Computed values

crystal  system  method  remark  result
pair of neutral Ru atoms in vacuum  lowest electronic state found, head-on collision, by centre-of-mass energy  scalar-relativistic MP2  not checked against measurements; less sure, as one determinant describes the pair poorly  distance of closest approach at 3000 eV 0.4877 Å
isolated neutral Sr–Au atom pair  lowest electronic state found, head-on collision, by centre-of-mass energy  scalar-relativistic ωB97M-V  not checked against measurements  distance of closest approach at 1 eV 2.092 Å; distance of closest approach at 3 eV 1.965 Å; distance of closest approach at 10 eV 1.737 Å; distance of closest approach at 30 eV 1.485 Å; distance of closest approach at 100 eV 1.204 Å; distance of closest approach at 300 eV 0.962 Å